When orthorhombic In3Y2Zn [Pmm2, no. 25] is calculated with r2SCAN, the electron occupation of the 4d subshell per yttrium atom is 2.3, the E_F-referenced center of mass of the occupied Y 4d partial DOS is -1.93 eV, the electron occupation of the 3d subshell per zinc atom is 9.9, the E_F-referenced center of mass of the occupied Zn 3d partial DOS is -7.56 eV, the electron occupation of the 5s subshell per indium atom is 1.1 and the E_F-referenced center of mass of the occupied In 5s partial DOS is -6.33 eV.
When monoclinic RuTe5Y6 [C2/m, no. 12] is calculated with r2SCAN+rVV10, the ⟨V_Bader⟩(Y) is 17.2 Å³, the ⟨V_Bader⟩(Ru) is 37.3 Å³ and the ⟨V_Bader⟩(Te) is 41.8 Å³.